Calculations on HgCN2 [P21/c] with r2SCAN and r2SCAN+rVV10 yield an electronic permittivity of 4.56, an ionic permittivity of 6.67, a refractive index of 2.14, a birefringence of 0.736, a reflectance below the gap of 0.131 and an electronic polarisability of 7.78 Å³ per formula unit. Calculations on monoclinic Ca<sub>4</sub>TbO<sub>10</sub>B<sub>3</sub> [Cm, #8] with r2SCAN yield a highest phonon frequency of 1367 cm-1, a highest longitudinal phonon frequency at gamma of 1363 cm-1, a mean phonon frequency of 464 cm-1, a Debye temperature of the mean phonon frequency of 890 K, a widest phonon gap of 280 cm-1 and a zero point energy of 86.3 meV/atom. Calculations on positive charge carriers (holes) in rock-salt PbS with HSE06 with spin–orbit coupling yield a Seebeck coefficient at 300 K (doping 1e+18 per cm³) of 309 μV/K, a Seebeck coefficient at 300 K (doping 1e+19 per cm³) of 140 μV/K and a Seebeck coefficient at 300 K (doping 1e+20 per cm³) of 51 μV/K. Calculations on monoclinic Er<sub>3</sub>NdS<sub>6</sub> [P2<sub>1</sub>/m, #11] with r2SCAN (remark: without LO-TO splitting) yield a highest zone-center phonon of 348 cm⁻¹.